First-principles data

When Cs2SrPaSe4 (P2/m) is calculated with r2SCAN+rVV10 shifted to the HSE06 gap, the theoretical onset above band gap is 0.31 eV, the onset of direct absorption at 10 per μm is 4.32 eV, the direct absorption at 589 nm is 0.00 per μm and the efficiency of an ideal solar cell 0.5 μm thick by direct absorption is 8.3 %.

We ran DFT (r2SCAN) on Ti4AuC2Sb (P-6m2) and found that its formation energy is -0.74 eV/atom.

When Ba2SrV2O8 (R3m) is calculated with DFT (r2SCAN), the elastic constant (C11) is 114 GPa, the elastic constant (C12) is 57.1 GPa, the elastic constant (C13) is 58.6 GPa, the elastic constant (C33) is 177 GPa, the elastic constant (C44) is 28.4 GPa and the elastic constant (C14) is -1.9 GPa.

When RbLiHgF4 (P21/m) is calculated with hybrid DFT (HSE06), the theoretical band gap is 4.51 eV.

When Cs2ZnCrS4 (Fddd) is calculated with r2SCAN+rVV10, the largest spin moment within a sphere is 1.82 μB.

We ran DFT (r2SCAN) on LaFeN3 (C2/m) and found that its elastic constant (C11) is 140 GPa, its elastic constant (C12) is 50.6 GPa, its elastic constant (C13) is 41.7 GPa, its elastic constant (C22) is 108 GPa, its elastic constant (C23) is 74.3 GPa and its elastic constant (C33) is 217 GPa.

When La4Ag2ZnAl (R-3m) is calculated with DFT (r2SCAN), the shear modulus is 16.5 GPa, the Young's modulus is 44.7 GPa, the Poisson ratio is 0.35, the density is 6.48 g/cm³, the hydrostatic bulk modulus is 51.1 GPa and the universal anisotropy index is 2.2.

We ran r2SCAN+U on orthorhombic thulium manganite and found that its formation energy is -3.10 eV/atom.